formula; system; functional; remark; total IR intensity of their stretching modes before the reaction step (electric field normal to the surface) [km/mol]
H/Si(110) (H-capped everywhere but the reacting site); those unreacted Si-H bonds that were held in place (9 per cell) around the step SbH3(g) → SbH2* + H* (at two bonded surface atoms (bare Si and bare Si)), 1.3 nm² cell; finite-field PBEsol; "not checked against measurements; each bond is taken as a local mode"; 67